Computed values

When the BLaS<sub>3</sub> (100) surface [P2<sub>1</sub>/m, No. 11] (20.1 Å film) is calculated with LAK (remark: doubtful: it includes the strain energy of another functional's geometry), the surface energy is 0.29 J/m². When the (110) surface of Ti2CrAg [P4/mmm] (4.3 Å film) is calculated with PET-OMat-S (machine-learned potential), the surface energy is 1.72 J/m². We ran N12-SX on the IrSbTe (001) surface [P2<sub>1</sub>3, No. 198] (9.6 Å film) (remark: doubtful: it includes the strain energy of another functional's geometry) and found that its surface energy is 1.21 J/m². We ran WC on the (110) surface of Zn2SeTe [I-42d] (10.4 Å film) (remark: doubtful: it includes the strain energy of another functional's geometry) and found that its surface energy is 0.43 J/m².